First-principles data

A P-on-O substitution (PO) (next to 2 Ta) in Ba<sub>2</sub>ScTaO<sub>6</sub> (Amm2, orthorhombic) (16.7% P doping) was studied in DFT (PBE), where its lattice constant a equals 8.330 Å, its lattice constant b equals 6.526 Å, its lattice constant c equals 6.520 Å, its mean distance from the doped site to its 2 nearest neighbours equals 2.562 Å and its change in volume per atom equals 19.91 %. Within DFT (PBEsol), a Ge-on-Al substitution (GeAl) in B2 AlNi (substituted fraction x = 1/16) is found to have a substitution energy of 0.86 eV. Within DFT (PBEsol), CuPt-ordered InGaAs<sub>2</sub> (R3m, rhombohedral) is found to have a volume of 25.5 Å³ per atom. A 2D form of ZrSSe (P-3m1, trigonal) (number of layers: 1) was studied in r2SCAN+rVV10 (remark: doubtful), where its electron affinity equals 5.62 eV.